First-principles data

We ran PET-OMAD-S (machine-learned potential) on ZrHfN2 in R-3m (-2.25% biaxial strain in the (0001) plane) and found that its total energy per atom referenced to zero strain is 13.97 meV per atom and its average of the two in-plane principal stresses (tension taken as positive) is -8.755 GPa.
We ran SevenNet-0 (machine-learned potential) on Zr3HfO8 in I-42m (-2.4% biaxial strain in the (001) plane) and found that its total energy per atom referenced to zero strain is 21.22 meV per atom and its average of the two in-plane principal stresses (tension taken as positive) is -12.35 GPa.